Calculations on a 2D slab of ScBiSeTe2 with DFT (r2SCAN) (remark: doubtful) yield an ionization energy of 6.30 eV. With DFT (PBEsol), we obtain for a sheet of WS2 (on the lattice of WSe2) an ionization energy of 5.50 eV. With hybrid DFT (HSE06), we obtain for a 2D slab of ordered Ge0.5Sn0.5Se2 an ionization energy of 6.24 eV. With HSE06@PBE, we obtain for a 2D slab of BiSbSTe2 (remark: doubtful) an ionization energy of 5.29 eV. With hybrid DFT (HSE06), we obtain for a 2D slab of ordered Hf0.5Ti0.5S2 (using the HfTiSe4 cell parameters) an ionization energy of 6.97 eV. Calculations on a 2D slab of Sb2S3 (-0.5% equibiaxial in-plane strain) with hybrid DFT (HSE06) yield an ionization energy of 5.98 eV. With DFT (PBEsol), we obtain for a sheet of SnO an ionization energy of 5.45 eV. Calculations on a 2D slab of ZnS (zinc sulfide) with LAK yield an ionization energy of 6.30 eV. Calculations on a sheet of InCl with DFT-LDA yield an ionization energy of 5.50 eV. Calculations on a 2D slab of CdSeMoO6 (-1.5% equibiaxial in-plane strain) with DFT-LDA yield an ionization energy of 8.75 eV. Calculations on a 2D slab of Sb2STe2 with LAK (remark: doubtful) yield an ionization energy of 6.05 eV. Calculations on a 2D slab of In6Se5S (uniaxially strained by +2% along a shortest lattice vector, transverse dimensions unchanged) with PBE+D3(BJ) (remark: doubtful) yield an ionization energy of 5.75 eV.